Simulation summary

Q: What does transition-state theory on RPBE give for a lone Al adatom at a step of Ni(100) whose edge runs along a close-packed row (remark: the same calculation in r2SCAN+rVV10 missed its lab check on barriers)?
A: The rate per path of hopping along the step's foot (25 °C) is 850000 s⁻¹, the rate per path of hopping along the step's foot (100 °C) is 2e+07 s⁻¹, the rate per path of hopping along the step's foot (250 °C) is 7.2e+08 s⁻¹ and the rate per path of hopping along the step's foot (400 °C) is 5.3e+09 s⁻¹.

Q: What does ωB97M-V/SMD//B3LYP-D4 give for the Si-H bond cleavage of cluster SiH2(CH3)-H (H-rich SiC or SiCO model) by OH⁻(aq) (3 further explicit waters, etchant at 1 mol/L, associative path) (remark: this method missed its lab check)?
A: The electronic energy of the product complex relative to the separated reactants is -96.5 kJ/mol.

Task: estimate the r2SCAN+rVV10//rev-vdW-DF2 result for the loss of one H atom from adsorbed Ir(CH2CHCH2)3 to the Ir(111) surface, leaving Ir(CH2CHCH2)2(CH2CCH2)* and H*, at a NH precoverage of 5.6 per nm² (1.61 nm² cell) (remark: the same calculation in rev-vdW-DF2 missed its lab check on clean surfaces' barriers; the layer has a lower arrangement that the search missed; the search may have missed a lower arrangement of the layer; it binds differently on the clean surface).
Answer: energy of the transition state less that on the clean surface, both relative to the gas 1.22 eV

Task: estimate the optB88-vdW//rev-vdW-DF2 result for SiH4 on the CH3-modified TaSi2(10-12) slab (silicon termination, initial CH3 surface density 7.9 per nm²) (1.53 nm² cell) (remark: the same calculation in rev-vdW-DF2 missed its lab check on clean surfaces; the surface itself rearranges; the layer rearranges into a higher form than its reference, and a lower one may exist; it may split as it lands; an adsorbed state may be short-lived; the layer has a lower arrangement that the search missed).
Answer: change in adsorption energy from the clean surface (positive if weaker) -0.03 eV

Task: estimate the r²SCAN result for planar-constrained hexagonal h-Zn0.67Mg0.33O with 16.7% of the cations replaced by Ca (stress-free, one quasi-random Zn24Mg16Ca8O48 cell) (remark: not checked against measurements).
Answer: lattice constant a 3.536 Å and lattice constant c 4.413 Å

Task: estimate the HISS result for a Ti–vacancy defect pair (Ti_Ga–V_O) in β-Ga2O3 (space group C2/m) (on the Ga site with 6 O neighbours at a mean 2.00 Å and the O site with 3 Ga neighbours at a mean 1.87 Å, net spin 0 μB at charge +1 and 1 μB at charge 0) (remark: the pair isn't bound at some charges; this method missed its lab check).
Answer: transition level above valence band (+1/0) 3.55 eV and transition level below conduction band (+1/0) 1.85 eV

Task: estimate the r2SCAN+rVV10 result for the removal of one surface atom as SiF3(g) on initially bare 4H-SiC(11-20), after adsorbing 18.6 F per nm² (1.07 nm² cell) (remark: not checked against measurements; a rebuilt layer, which a real surface needn't reach; an upper bound).
Answer: removal energy (at the easiest site found, with any ligands taken from the surface) 3.43 eV

Task: estimate the LAK on r2SCAN geometries result for a Zn atom (bonded to 4 O; 2.34 Å from the defect) at an O vacancy with one H 2.4 Å away (charge -1; as H on metal; the missing O was bonded to 2 In, 1 Ga and 1 Zn; the metals nearest to the vacant site are In at 1.7 Å, Ga at 1.9 Å, Zn at 2.3 Å, In at 2.6 Å and Zn at 3.4 Å) in amorphous mixed oxide of indium, gallium and zinc in the atomic proportions 1:3:6 (remark: such values missed their lab check; a learned potential made the glass; it may ionize in a larger cell; metals trap two of the electrons, and in HSE06 such forms are almost never as stable as charge +1).
Answer: quadrupole coupling C_Q of ⁶⁷Zn 40.5 MHz

Task: estimate the r2SCAN+rVV10//rev-vdW-DF2 result for AlH(N(CH3)2)* → Al(N(CH3)2)* + H* on Al-terminated Ni2Al3(10-11) (remark: this method puts whole depositions too far uphill).
Answer: reaction energy (each species adsorbed separately) 0.09 eV

Task: estimate the HSE result for interstitial H near the Si3N4/Si(111) interface (0.8 Å into the amorphous Si3N4 from interface 2, bonded to 1 N at charge +1, bonded to 1 Si at charge -1) (remark: one site in one model; shallow levels aren't counted; the H stays a proton, with its electrons on the stack's own atoms).
Answer: stable charge with the Fermi level at the VBM of Si 1 e and stable charge with the Fermi level at the CBM of Si -1 e

Q: What does LAK on r2SCAN geometries give for the P63mc phase of GaN incorporating 1.2×10²¹ Ti atoms per cm³ in place of 2.78% of its Ga atoms (periodic array of neutral dopants, at the undoped r2SCAN lattice, site symmetry m, no spin-orbit coupling) (remark: not checked against measurements; another form is close in energy, and other methods may prefer it; dopant states pin the Fermi level, so the carrier count is an estimate)?
A: The shift of the valence band edge on doping (aligned at the host's cores) is -0.060 eV, the spectral weight kept by the valence band edge is 95 %, the share of the valence band edge on Ti is 0.6 %, the spin splitting of the valence band edge (minority minus majority) is 0.003 eV, the shift of the conduction band edge on doping (aligned at the host's cores) is 0.051 eV and the spectral weight kept by the conduction band edge is 98 %.

Q: What does DD-PBE0 on r2SCAN geometries give for amorphous Zr2Al2O7 with one added W atom (charge 0, mean over cells' lowest sites) (remark: not checked against measurements; a learned potential made the glass; an electronic state is unsure)?
A: The solution energy (against a free W atom) is -2.85 eV.

Q: What does r2SCAN+rVV10 give for a shorted FeCAP made of (001)-oriented Pca21 HfO2 and W(110) electrodes (8 cation planes thick, bcc W strained to fit the film, abrupt single-domain model, polarization counted from cubic fluorite, with 1/2 N added for each outermost cation at its top interface, polarized toward the top interface) (remark: not checked against measurements; includes any change in the interface's reconstruction)?
A: The energy change from the stoichiometric interface (relative to N2 at 0 K, uncorrected) is -2.19 eV per N added.

Q: What does HSE give for interstitial W in MgZn3Se4 (space group P-43m) (an ordered alloy) (remark: a lower state may be missing; this method missed its lab check on levels)?
A: The zero phonon line (electron capture at charge +3) is 1.70 eV, the relaxation energy (electron capture at charge +3) is 0.27 eV, the mean phonon energy (electron capture at charge +3) is 25 meV, the lower bound on the Huang Rhys factor (electron capture at charge +3) is 10.9, the classical barrier to nonradiative capture (electron capture at charge +3) is 1.85 eV and the emission peak if radiative (electron capture at charge +3) is 1.42 eV.

Task: estimate the r²SCAN result for an O atom (bonded to 4 Zn; 3.33 Å from the defect) at an O vacancy (charge +2; the missing O was bonded to 4 Zn; nearest metals Zn at 2.0 Å, Zn at 2.1 Å, Zn at 2.3 Å, Zn at 2.5 Å and Zn at 3.3 Å) in amorphous In-Zn oxide (In:Zn = 1:5) (remark: not checked against measurements; a learned potential made the glass; includes a lasting rearrangement of the glass; without the cell's charged background, about 0.2 eV higher per unit of positive charge; with the core hole its sign may differ).
Answer: initial-state O 1s binding-energy shift (relative to its element's mean in the defect-free film) 0.41 eV and initial-state O 1s binding-energy shift (relative to the same atom without the defect) 0.25 eV

Q: What does rev-vdW-DF2 give for dissociation of adsorbed Zr(C2H4)F3 into adsorbed ZrF3 and C2H4 on the Al-terminated (110) surface of D0₂₃ ZrAl3 (remark: this method missed its lab check; the saddle has no imaginary mode on a rigid slab)?
A: The activation barrier from the adsorbed reactant is 1.16 eV.

Task: estimate the r²SCAN result for cleavage through a sheet of Sb on Si sites in the (100) plane of Si (space group Fd-3m) (1.69 Sb per nm² or 1 per 4 primitive cells of the plane, neutral cell, cut between atomic planes 1.36 Å apart, with Sb on the relaxed surface after cleaving).
Answer: Bader charge of Sb -0.01 e, shortest Sb-Si distance 2.607 Å, height of Sb above the outermost host atom 0.32 Å and magnetic moment of Sb 0.01 μB

Task: estimate the GGA-PBEsol result for a rutile cell of 16 TiO2 formula units in which 1 Sc and 1 V occupy Ti sites (lowest arrangement found, stress-free, space group Cm, the ideal rutile cell's axes a ≤ b, single domain at 0 K and fixed strain) (remark: the same calculation in r2SCAN+rVV10 missed its lab check; the cell is polar, so this may be a frozen ferroelectric's response; undoped rutile TiO2 comes out much too soft).
Answer: lowest principal static permittivity 249, middle principal static permittivity 250 and highest principal static permittivity 446

Q: What does rev-vdW-DF2 give for the reaction AlCl3* → AlCl2* + Cl* on Al-terminated Al3Ta(110) precovered with 8.6 Cl per nm² (1.4 nm² cell) (remark: this method missed its lab check on clean surfaces' barriers; the layer has a lower arrangement that the search missed; the barrier may be far too high, as the path may not begin at the reactant's lowest pose; the surface itself rearranges; may include a further rebuilding of the surface; no saddle, and the path may rise further)?
A: The energy of the proposed path's top relative to the gas-phase reactant is 1.09 eV.

Task: estimate the HISS result for the Si_2Ge≡Ge• dangling bond with added Cl, near the SiO2/relaxed Si0.25Ge0.75(001) interface (1.4 Å into the Si0.25Ge0.75 from interface 1) (remark: one site in one model; the site was built around H, so may be tight; a lower structure may be missing; not checked against measurements).
Answer: passivation reaction energy (negative if exothermic) exchanging atoms with Cl2 molecules (Fermi level at mid-gap of Si0.25Ge0.75) -1.76 eV and passivation reaction energy (negative if exothermic) from HCl, releasing 1/2 H2 (Fermi level at mid-gap of Si0.25Ge0.75) -0.74 eV

Task: estimate the r2SCAN with half a core hole result for an O atom (of a hydroxyl; neighbours Ga at 2.02 Å (which has 5 O), Ga at 2.15 Å (5 O), In at 2.32 Å (6 O); H at 0.991 Å; 0.99 Å from the defect) at interstitial H (charge +1; as a hydroxyl; nearest metals Ga at 2.5 Å, Ga at 2.6 Å, In at 2.8 Å, Ga at 2.8 Å and Ga at 2.8 Å) in amorphous InGaO_x (In/Ga = 1/5) (1 eV broadening, energy scale calibrated to ZnO's measured peak) (remark: such values missed their lab check; a learned potential made the glass; includes a lasting rearrangement of the glass).
Answer: onset of the O K-edge absorption (where the cross-section reaches 0.25 Mb) 533.67 eV, centroid of the O K-edge absorption (over 528 to 548 eV) 540.38 eV, peak energy of the O K-edge absorption (1st of 2 peaks) 536.4 eV and peak energy of the O K-edge absorption (2nd of 2 peaks) 541.2 eV

Q: What does r2SCAN+rVV10 give for a shorted capacitor of polar (Pca21) Hf0.5Zr0.5O2 (111) between Ir(111) electrodes (6 cation planes thick, ordered alloy, fcc Ir strained to fit the film, abrupt single-domain model, polarization counted from cubic fluorite, with 1/2 O removed and 1/2 F added for each outermost cation at its top interface, polarized toward the top interface, planes counted from the interface that the polarization points away from) (remark: not checked against measurements)?
A: The mean cation Bader charge in cation plane 1 is 2.60 e, the mean cation Bader charge in cation plane 2 is 2.67 e, the mean cation Bader charge in cation plane 3 is 2.67 e, the mean cation Bader charge in cation plane 4 is 2.67 e, the mean cation Bader charge in cation plane 5 is 2.67 e and the mean cation Bader charge in cation plane 6 is 2.51 e.

Task: estimate the harmonic transition-state theory on optB88-vdW//rev-vdW-DF2 result for Ta(HI)NI3* → TaNI3* + HI* on the N-terminated ε-TaN(10-11) surface (remark: the same calculation in rev-vdW-DF2 missed its lab check on barriers; only an estimate, as no saddle converged).
Answer: log10 of the forward rate constant in s⁻¹ (200 °C) 6.7, log10 of the forward rate constant in s⁻¹ (300 °C) 7.8, log10 of the forward rate constant in s⁻¹ (400 °C) 8.6 and log10 of the backward rate constant in s⁻¹ (300 °C, per site at unit coverages) -1.2

Q: What does r2SCAN-D4//ωB97X-D3(BJ) give for the gas-phase reaction AlH(CH3)2 + H2 → AlH2(CH3) + CH4 (remark: the same calculation in ωB97M-V missed its lab check on activation energies)?
A: The activation enthalpy at 298 K (from separated reactants, singlet path) is 89.3 kJ/mol.

Q: What does RPBE//rev-vdW-DF2 give for the reaction NiCl* → Ni* + Cl* on Ni-terminated δ-Ni2Si(100) (axes b < a < c) precovered with 15.3 Si per nm² (1.05 nm² cell) (remark: a bond is so stretched that an adsorbate may be little more than its pieces; the barrier may be far too high, as the path may not begin at the reactant's lowest pose)?
A: The activation barrier from the adsorbed reactant is 0.51 eV.

Task: estimate the B3LYP-D4/C-PCM result for the oxidation of the Ge–Si bond in Ge(SiH3)2(OH)-SiH3 (a cluster model of SiGe) by aqueous H2O2 in the presence of NH3 (3 further explicit waters, etchant at 1 mol/L, its parts already together, multistep oxidation) (remark: this method missed its lab check; ωB97M-V's barriers for Ge and SiGe are far above those from measured etch rates).
Answer: Gibbs energy rise at 25 °C (between the two points that set ωB97M-V's barrier) 54.4 kJ/mol

Task: estimate the HSE06 ΔSCF on r2SCAN geometries result for an Al-vacancy complex (Al_C–V_C) in cubic diamond (C) (charge +1, atom: C with 4 C at 1.51 to 1.55 Å, 2.7 Å from the defect) (remark: such values missed their lab check; one k-point can split like atoms by about 0.3 eV; less sure, as charge may have moved towards the hole).
Answer: core-level C 1s binding-energy shift (relative to the perfect crystal) 0.58 eV

Q: What does B2GP-PLYP-D3(BJ)//ωB97X-D3(BJ) give for gaseous AlMe2(NC4H8) (name: dimethyl(pyrrolidino)aluminium) (remark: not checked against measurements; the ion is at best metastable)?
A: The adiabatic electron affinity is -0.23 eV and the anion vertical detachment energy is 0.46 eV.

Task: estimate the ωB97X-D3(BJ) result for the transition structure for gas-phase silyl-group transfer between NbCl5 and Si2Cl6 to form Nb(SiCl3)Cl4 and SiCl4 (singlet path).
Answer: magnitude of the imaginary frequency 156 cm-1, Nb-Cl distance (additional bond between the two reactants) 2.61 Å, Nb-Cl Mayer bond order (additional bond between the two reactants) 0.53 and total Hirshfeld charge on the first reactant's atoms 0.20 e

Task: estimate the rev-vdW-DF2 result for C2H5/θ-CuAl2(101) (Al/Cu-terminated) (1.41 nm² cell).
Answer: work function (4.3 per nm²) 3.95 eV, mean Bader charge per adsorbate (4.3 per nm²) -0.67 e, work function (5.0 per nm²) 4.04 eV, mean Bader charge per adsorbate (5.0 per nm²) -0.66 e, work function (6.4 per nm²) 4.04 eV and mean Bader charge per adsorbate (6.4 per nm²) -0.66 e

Q: What does r2SCAN+rVV10 give for a surface O atom (bonded to Si, and to Si of the adsorbate; 0.9 Å below the adsorbate-free surface's top heavy atom) beside reacted SiH3(NMe2) (split into C2H8NSi (on O) and H (on Si)) on dried a-SiO2 with strained, exposed Si atoms and 1.4 free OH groups per nm² (coverage 0.69 per nm²) (remark: one small patch, and a learned potential made the glass; the surface is metastable, as it has a lower form; other products may be lower)?
A: The bond length O-Si is 1.60 Å and the bond length O-Si (to the adsorbate) is 1.62 Å.

Task: estimate the r2SCAN on r2SCAN+rVV10 geometries result for a free-standing (-111) film of 6 cation layers cut from monoclinic (P21/c) Hf0.5Zr0.5O2 (Hf and Zr in alternate planes, bare, doped with 2 In for Hf and 1 O vacancy per 44 Å² cell, dopants in the second cation layer) (remark: not checked against measurements; includes a move of the O vacancy to the surface).
Answer: solution energy (taking up bixbyite In2O3 and giving off monoclinic HfO2) 0.733 eV per In and change on doping in the vacuum-level step (face near the dopants minus far face) -0.75 eV